crystal, symmetry, theory, result
SrPd3Ge2, Imma, r2SCAN meta-GGA, V_zz at the Sr nucleus 7.34 ×10²¹ V/m²; asymmetry parameter η of the Sr EFG tensor 0.20; modulus of the strontium nuclear quadrupole coupling e²Qq/h 54.1 MHz; highest-frequency Sr NQR line 8.99 MHz; V_zz at the Ge nucleus 6.95 ×10²¹ V/m²; asymmetry parameter η of the Ge EFG tensor 0.39
AgPt2Te3, P-3m1, r2SCAN meta-GGA, V_zz at the Ag nucleus -1.30 ×10²¹ V/m²; asymmetry parameter η of the Ag EFG tensor 0.00; V_zz at the Te nucleus -14.9 ×10²¹ V/m²; asymmetry parameter η of the Te EFG tensor 0.91